Computed values

rhombohedral MoO$_6$Zn$_3$ (space group R3) / RS-DDH / theoretical bandgap 3.4 eV